First-principles data

Task: estimate the r2SCAN result for Pd5SiY3 (space group Imma).
Answer: field gradient Vzz (Si) 0.38 ×10²¹ V/m² and field gradient's asymmetry (Si) 0.80

Task: estimate the r2SCAN+U result for Co2Cs2Mo3O12 (space group P212121).
Answer: electron density of states mass 11 m_e, effective density of conduction states at 300 K 9.1e+20 per cm³, distance to the next conduction band of its spin 0.00 eV, hole density of states mass 18 m_e, effective density of valence states at 300 K 1.9e+21 per cm³ and distance to the next valence band of its spin 0.00 eV

Q: What does r2SCAN give for AsAu4Ca (space group F-43m)?
A: The volume is 20.1 Å³/atom.

Task: estimate the r2SCAN result for Pd7Pt4W (space group P-1).
Answer: mean Bader charge (W) 1.33 e, mean Bader charge (Pd) -0.03 e and mean Bader charge (Pt) -0.28 e

Task: estimate the HSE06 result for CaMgO8S2 (space group P-3m1).
Answer: theoretical least direct gap 7.81 eV and theoretical band gap with spin-orbit coupling 7.81 eV

Task: estimate the r2SCAN result for AgInGaBi (space group F-43m).
Answer: mean Bader charge (Ag) -0.15 e, mean Bader charge (In) 0.24 e, mean Bader charge (Ga) -0.01 e and mean Bader charge (Bi) -0.08 e

Task: estimate the r2SCAN+rVV10 result for C6H5ClIN (space group P212121).
Answer: nearest neighbours (H–N) 1.01 Å, nearest neighbours (C–H) 1.08 Å, nearest neighbours (C–C) 1.38 Å, nearest neighbours (C–N) 1.39 Å, nearest neighbours (C–Cl) 1.74 Å and nearest neighbours (C–I) 2.10 Å

Q: What does r2SCAN+rVV10 give for BBr3P4S3 (space group P21/m)?
A: The electron mass (at 3° from c) is 1.6 m_e, the electron mass (along b) is 3.4 m_e and the electron mass (at 3° from the normal to the bc plane) is 5.7 m_e.

Q: What does r2SCAN give for F12Fr2Ga3K (space group R-3m)?
A: The mean Bader charge (Fr) is 0.96 e, the mean Bader charge (K) is 0.90 e, the mean Bader charge (Ga) is 2.21 e and the mean Bader charge (F) is -0.79 e.

Task: estimate the r2SCAN result for Cu4GeSi3Sr2 (space group P-4m2).
Answer: states at the Fermi level 0.37 per eV per atom

Q: What does r2SCAN give for Zr4MoIn3 (space group P4/mmm)?
A: The bulk modulus is 106 GPa.

Task: estimate the r2SCAN result for Hf8Si (space group I4/mmm).
Answer: field gradient Vzz (Si) -0.71 ×10²¹ V/m² and field gradient's asymmetry (Si) 0.00